Computed values

Si3C5, nanosheet, +1.6% biaxial strain in its plane by GGA-PBE → strain energy 8.462 meV per atom, mean normal membrane stress (tension positive) 4.219 N/m
hexagonal Ba2CsAsCl2 (space group No. 187), +2.25% uniaxial strain along [11-20] by MACE-MPA-0 (machine-learned potential) → strain energy 1.805 meV per atom, uniaxial stress σ (positive in tension) 0.643 GPa
trigonal MgGeN2 (space group No. 156), -1.5% uniaxial strain along [0001] by r²SCAN → strain energy 2.405 meV per atom, uniaxial stress σ (positive in tension) -4.032 GPa
rhombohedral GaScO3 (space group No. 155), -1% biaxial strain in the (0001) plane by CHGNet 0.3.0 (machine-learned potential) → strain energy 2.327 meV per atom, mean in-plane normal stress in the tension-positive convention -3.332 GPa
Hg4MgSeTe4 (space group I-4), -1.5% uniaxial strain along [110] by MACE-MPA-0 (machine-learned potential) → strain energy 0.741 meV per atom, uniaxial stress σ (positive in tension) -0.443 GPa
tetragonal Sn2Cs2Cl3Br3 (space group No. 115), +3.6% uniaxial strain along [100], other dimensions held by MACE-MPA-0+D3(BJ) (machine-learned potential) → strain energy 6.733 meV per atom, uniaxial stress σ (positive in tension) 1.532 GPa
rhombohedral Al2GaScO6 (space group No. 146), +1.5% uniaxial strain along [0001], other dimensions held by MACE-MPA-0 (machine-learned potential) → strain energy 1.924 meV per atom, uniaxial stress σ (positive in tension) 4.201 GPa
rhombohedral Zn3Mg2O5 (space group No. 160), +2.4% biaxial strain in the (0001) plane, other dimensions held by GGA-PBEsol → strain energy 11.46 meV per atom, mean in-plane normal stress in the tension-positive convention 6.968 GPa
trigonal ScGe2SbTe5 (space group No. 156), +3% biaxial strain in the (0001) plane by rev-vdW-DF2 → strain energy 12.86 meV per atom, mean in-plane normal stress in the tension-positive convention 2.236 GPa
Sr2HfTiO6 (space group Amm2), -3% uniaxial strain along [010] by GGA-PBE → strain energy 8.797 meV per atom, uniaxial stress σ (positive in tension) -6.891 GPa
tetragonal Bi2O2Se (space group No. 139), +4.5% uniaxial strain along [001] by GGA-PBEsol → strain energy 11.25 meV per atom, uniaxial stress σ (positive in tension) 4.514 GPa
tetragonal Ti2SrBaO6 (space group No. 99), -2% biaxial strain in the (110) plane by GGA-PBEsol → strain energy 10.04 meV per atom, mean in-plane normal stress in the tension-positive convention -6.640 GPa
FeCo5 (space group Cm), +3.6% shear strain between [001] and [010] by MACE-MPA-0 (machine-learned potential) → strain energy 2.757 meV per atom, σ_shear 2.238 GPa
EuCdZnP2 (space group P3m1), -1.5% biaxial strain in the (11-20) plane by MACE-MPA-0 (machine-learned potential) → strain energy 3.459 meV per atom, mean in-plane normal stress in the tension-positive convention -1.729 GPa
W3S4Se2, nanosheet, +3% uniaxial strain along a shortest lattice vector by Stillinger-Weber (force field) → strain energy 9.599 meV per atom, 2D uniaxial stress σ (positive in tension) 3.432 N/m
trigonal AlGa5N6 (space group No. 156), -1.5% biaxial strain in the (0001) plane, other dimensions held by GFN1-xTB (tight binding) → strain energy 4.469 meV per atom, mean in-plane normal stress in the tension-positive convention -3.846 GPa